Computed values

When breakdown of CCHCH(O)CHCCC already adsorbed on ruthenium (10-11) into CCHCH(O)CHCC* and adsorbed C is calculated with optB88-vdW//rev-vdW-DF2 (remark: the same calculation in rev-vdW-DF2 missed its lab check), the reaction barrier measured from the adsorbed reactant is 1.43 eV.
We ran HSE06 on r2SCAN geometries on a Ga atom (bonded to 4 O at 1.83 to 1.90 Å) (the lower in coupling of 2 such) in Ga2O3 (amorphous) (defect-free, quenched sample 1) (remark: such values missed their lab check; a learned potential made the glass) and found that its ⁷¹Ga quadrupole coupling constant (C_Q) is -26.6 MHz.